tetragonal Ba2Ag2NiO2Se2(0 0 1) surface [I4/mmm, No. 139], top layer half a layer of Se, then 2 Ag, from the bulk band edges
functional: HSE06
EA: 4.9 eV

hexagonal K6Na3AlSb4(10-10) surface [P6_3/mmc, No. 194], top layer 2 Sb, then 2 K, from the bulk band edges
functional: HSE06
EA: 2.5 eV

IrAs3 [Im-3], (310) surface, ending in As over 2 As and 2 As, from the bulk band edges
functional: HSE06
EA: 3.9 eV

monoclinic ThTe2I2(0 0 1) surface [C2/m, No. 12], top layer Te, then 2 I, from the bulk band edges
functional: r2SCAN+rVV10
EA: 4.6 eV

monoclinic Ba2LaNbO6(1 1 1) surface [C2/m, No. 12], top layer O, then O and O, from the bulk band edges
functional: r2SCAN
EA: 2.0 eV

monoclinic Li2Nb4O11(0 1 0) surface [C2/m, No. 12], top layer Li2Nb4O11, then Li2Nb4O11, from the bulk band edges
functional: HSE06
EA: 3.8 eV

rhombohedral Ba3Sc4O9(01-12) surface [R-3, No. 148], top layer BaO, then O, from the bulk band edges
functional: HSE06
EA: -0.2 eV

rhombohedral BaZr(BO3)2(01-12) surface [R-3c, No. 167], top layer O, then half a layer of Ba and B, from the bulk band edges
functional: r2SCAN
EA: 1.5 eV

orthorhombic Sr2SnS4(1 0 0) surface [Ama2, No. 40], top layer half a layer of Sr, then S, from the bulk band edges
functional: r2SCAN+rVV10
EA: 2.2 eV

tetragonal Ba2CaO2F2(1 0 1) surface [I4/mmm, No. 139], top layer half a layer of CaO, then F, from the bulk band edges
functional: r2SCAN
EA: 0.4 eV

monoclinic Sr2SnSbAs(1 0 -1) surface [P2_1/m, No. 11], top layer As, then Sr, from the bulk band edges
functional: HSE06
EA: 3.0 eV

orthorhombic SrCaMgSbP(1 3 0) surface [Cmc2_1, No. 36], top layer Ca, then Mg, from the bulk band edges
functional: HSE06
EA: 2.0 eV

monoclinic Li2Cu2TeO6(0 0 1) surface [C2/m, No. 12], top layer half a layer of Li, then 2 O, pattern: 1 of 2 that end so, from the bulk band edges
functional: r2SCAN
EA: 2.7 eV

monoclinic InGa2As3(0 1 0) surface [Cc, No. 9], top layer InGaAs, then As, from the bulk band edges
functional: r2SCAN+rVV10
EA: 4.4 eV

cubic Ba2PtHfO6(1 0 0) surface [Fm-3m, No. 225], top layer PtHfO4, then Ba2O2, from the bulk band edges
functional: HSE06
EA: 3.0 eV

cubic BaLu2O4(1 0 0) surface [Fd-3m, No. 227], top layer half a layer of Ba, then 2 O, from the bulk band edges
functional: HSE06
EA: 0.6 eV

cubic CaTiF6(1 1 1) surface [Fm-3m, No. 225], top layer half a layer of Ca, then 3 F, from the bulk band edges
functional: HSE06
EA: 4.7 eV

monoclinic Sr2NbMoO6(1 1 -1) surface [C2/m, No. 12], top layer Sr2O2, then O, from the bulk band edges
functional: HSE06
EA: 0.8 eV

cubic ZnBe3Se4(1 1 0) surface [P-43m, No. 215], top layer Se, then 2 Be, from the bulk band edges
functional: HSE06
EA: 2.9 eV

tetragonal AgCu2TaS4(0 0 1) surface [P-42m, No. 111], top layer half a layer of Ag, then 2 S, from the bulk band edges
functional: HSE06
EA: 2.0 eV

tetragonal ordered Hg0.5Cd0.5Te(0 0 1) surface [P-4m2, No. 115], top layer half a layer of Hg, then Te, from the bulk band edges
functional: r2SCAN+rVV10
EA: 4.8 eV

orthorhombic MgTa2N4(0 0 1) surface [Cmcm, No. 63], top layer half a layer of MgN, then N, from the bulk band edges
functional: r2SCAN
EA: 5.2 eV

huntite (CaMg3(CO3)4), (10-11)-oriented surface, top layer O, then O and C, from the bulk band edges
functional: r2SCAN
EA: 1.4 eV

Ba3SrIrO6 [R-3c], (02-21) surface, ending in O (out of BaSrO2) over Ba, Ir, Ba, O, O, BaSrO2 and O, from the bulk band edges
functional: r2SCAN
EA: 1.6 eV